First-principles data

| Crystal | Symmetry | Theory | Result |
|---|---|---|---|
| orthorhombic ZnSiO3 (zinc metasilicate) | Ibam | r²SCAN + spin-orbit coupling | hole-band spin splitting 0.00 meV; k-linear spin-splitting coefficient of the valence band 0.00 eV Å; spin splitting of the conduction band 0.00 meV; conduction-band spin-splitting constant α 0.00 eV Å |
| triclinic C13H11Br2NO | P-1 | r²SCAN + spin-orbit coupling | hole-band spin splitting 0.00 meV; k-linear spin-splitting coefficient of the valence band 0.00 eV Å; spin splitting of the conduction band 0.00 meV; conduction-band spin-splitting constant α 0.00 eV Å |
| SrGa2Te4 | Cccm | r²SCAN + spin-orbit coupling | hole-band spin splitting 0.00 meV; k-linear spin-splitting coefficient of the valence band 0.00 eV Å; spin splitting of the conduction band 0.00 meV; conduction-band spin-splitting constant α 0.00 eV Å |
| rhombohedral Bi1 Cl6 Na2 Rb1 | R3 | r²SCAN + spin-orbit coupling | hole-band spin splitting 22 meV; spin splitting of the conduction band 26 meV; conduction-band spin-splitting constant α 0.16 eV Å |
| CsInSnBr4 | I4mm | r²SCAN + spin-orbit coupling | hole-band spin splitting 11 meV; spin splitting of the conduction band 17 meV; conduction-band spin-splitting constant α 0.69 eV Å |
| cubic Be3 Br1 Li4 O12 P3 | P-43n | r²SCAN + spin-orbit coupling | hole-band spin splitting 0.00 meV; spin splitting of the conduction band 0.00 meV |
| triclinic C13H10N2O4 | P-1 | r²SCAN + spin-orbit coupling | hole-band spin splitting 0.00 meV; k-linear spin-splitting coefficient of the valence band 0.00 eV Å; spin splitting of the conduction band 0.00 meV; conduction-band spin-splitting constant α 0.00 eV Å |
| rhombohedral Cu1 Ir1 S2 | R-3m | r²SCAN + spin-orbit coupling | hole-band spin splitting 0.00 meV; k-linear spin-splitting coefficient of the valence band 0.00 eV Å; spin splitting of the conduction band 0.00 meV; conduction-band spin-splitting constant α 0.00 eV Å |
| columbite-type magnesium niobate | - | r²SCAN + spin-orbit coupling | hole-band spin splitting 0.00 meV; k-linear spin-splitting coefficient of the valence band 0.00 eV Å; spin splitting of the conduction band 0.00 meV; conduction-band spin-splitting constant α 0.00 eV Å |
| tetragonal Mg1 Mo1 O6 Ti1 | P42nm | r²SCAN + spin-orbit coupling | hole-band spin splitting 0.00 meV; spin splitting of the conduction band 18 meV |
| tetragonal Au1 F6 H1 Rb2 | I4/mmm | r²SCAN + spin-orbit coupling | hole-band spin splitting 0.00 meV; k-linear spin-splitting coefficient of the valence band 0.00 eV Å; spin splitting of the conduction band 0.00 meV; conduction-band spin-splitting constant α 0.00 eV Å |
| trigonal Ca1 Cd2 P2 | P-3m1 | r²SCAN + spin-orbit coupling | hole-band spin splitting 0.00 meV; k-linear spin-splitting coefficient of the valence band 0.00 eV Å; spin splitting of the conduction band 0.00 meV; conduction-band spin-splitting constant α 0.00 eV Å |